Simulation summary

[HISS] quartz (silicon(IV) oxide) in P3₂21, #154, substitutional vanadium on the Si site, net spin 0 μB at charge +1 and 1 μB at charge 0: generalized coordinate change ΔQ, charge states +1/0 = 1.86 amu^½ Å, largest atomic displacement between the +1 and 0 charge states = 0.18 Å
[hybrid DFT (HSE06)] elemental silicon, H at an interstitial site (Hᵢ), net spin 0 μB at charge +1 and 1 μB at charge 0 (remark: one charge is never the lowest (negative U)): generalized coordinate change ΔQ, charge states +1/0 = 0.55 amu^½ Å, largest atomic displacement between the +1 and 0 charge states = 0.04 Å
[HISS] monoclinic hafnium(IV) oxide, vacancy–F defect pair (VO–FO), on the O site with 3 Hf neighbours at a mean 2.08 Å and the O site with 3 Hf neighbours at a mean 2.08 Å, net spin 1 μB at charge +2 and 0 μB at charge +1, in a metastable form at charge +1 (remark: the pair isn't bound at some charges): generalized coordinate change ΔQ, charge states +2/+1 = 3.43 amu^½ Å, largest atomic displacement between the +2 and +1 charge states = 0.16 Å
[hybrid DFT (HSE06)] β-trisilicon tetranitride, substitutional Nb on the Si site (NbSi), net spin 1 μB at charge 0 and 2 μB at charge -1: generalized coordinate change ΔQ, charge states 0/-1 = 1.94 amu^½ Å, largest atomic displacement between the 0 and -1 charge states = 0.16 Å
[DFT (r2SCAN)] wurtzite AlN in P63mc, interstitial C, net spin 2 μB at charge 0 and 1 μB at charge -1, in a metastable form at charge 0 (remark: the spin is unsure): generalized coordinate change ΔQ, charge states 0/-1 = 1.84 amu^½ Å, largest atomic displacement between the 0 and -1 charge states = 0.28 Å
[DFT (r2SCAN)] monoclinic ZrO2 in P21/c, Cr on Zr's site, net spin 3 μB at charge -1 and 4 μB at charge -2: generalized coordinate change ΔQ, charge states -1/-2 = 6.11 amu^½ Å, largest atomic displacement between the -1 and -2 charge states = 0.70 Å
[DD-r²SCAN] 4H-SiC in P63mc, vacancy of C next to a vacancy of C, on the hexagonal site of C and the quasi-cubic site of C, net spin 0 μB at charge +2 and 1 μB at charge +1: generalized coordinate change ΔQ, charge states +2/+1 = 1.52 amu^½ Å, largest atomic displacement between the +2 and +1 charge states = 0.19 Å
[DD-r²SCAN] germanium, Au substitutional (AuGe), net spin 1 μB at charge 0 and 0 μB at charge -1 (remark: the spin is unsure): generalized coordinate change ΔQ, charge states 0/-1 = 1.86 amu^½ Å, largest atomic displacement between the 0 and -1 charge states = 0.07 Å
[HISS] zinc monoxide, N at an interstitial site (Nᵢ), net spin 1 μB at charge +2 and 2 μB at charge +1, in a metastable form at charge +2 (remark: one charge is never the lowest (negative U)): generalized coordinate change ΔQ, charge states +2/+1 = 4.14 amu^½ Å, largest atomic displacement between the +2 and +1 charge states = 0.32 Å
[DFT (r2SCAN)] gallium mononitride, vacancy–B defect pair (VGa–BGa), net spin 3 μB at charge 0 and 2 μB at charge -1, in a metastable form at charge -1 (remark: the spin is unsure): generalized coordinate change ΔQ, charge states 0/-1 = 1.37 amu^½ Å, largest atomic displacement between the 0 and -1 charge states = 0.07 Å
[hybrid DFT (HSE06)] near-interfacial V_O in an amorphous Al₂O₃/In₃GaZn₂O₈ bilayer, both layers amorphous, 6.7 Å into the amorphous In3GaZn2O8 from interface 2, at a site bonded to 4 In (remark: one site in one model; one charge is only metastable; the glass itself may hold the carrier; the defect moves or rebonds away from this site; not converged with the cell's size; a lower structure may be missing; this method missed its lab check; includes rebonding): offset ΔQ of the potential energy minima in the configuration coordinate diagram, +2/0 = 32.1 amu^½ Å
[DFT (r2SCAN)] indium gallium zinc oxide in P2/m, #10, vacant Ga site (VGa), with its cations ordered, net spin 1 μB at charge 0 and 0 μB at charge -1 (remark: one charge is never the lowest (negative U); the same atoms are lower as another defect; the spin is unsure): generalized coordinate change ΔQ, charge states 0/-1 = 4.83 amu^½ Å, largest atomic displacement between the 0 and -1 charge states = 0.40 Å
[hybrid DFT (HSE06)] near-interfacial C-site Si in the SiO₂/4H-SiC(112̄0) system, 2.0 Å into the 4H-SiC from interface 2, at a site bonded to 4 Si (remark: one site in one model; includes a wider rearrangement of the stack; not converged with the cell's size; its depth differs with its charge; this method missed its lab check; includes rebonding): offset ΔQ of the potential energy minima in the configuration coordinate diagram, +2/0 = 23.1 amu^½ Å
[hybrid DFT (HSE06)] β-gallium sesquioxide in C2/m, #12, substitutional N on the O site (NO), on the O site with 3 Ga neighbours at a mean 1.87 Å, net spin 1 μB at charge 0 and 0 μB at charge -1, in a metastable form at charge -1: generalized coordinate change ΔQ, charge states 0/-1 = 1.97 amu^½ Å, largest atomic displacement between the 0 and -1 charge states = 0.19 Å
[hybrid DFT (HSE06)] zinc blende SiGe, Zn at an interstitial site (Znᵢ), an ordered alloy, net spin 0 μB at charge +2 and 1 μB at charge +1: generalized coordinate change ΔQ, charge states +2/+1 = 0.42 amu^½ Å, largest atomic displacement between the +2 and +1 charge states = 0.01 Å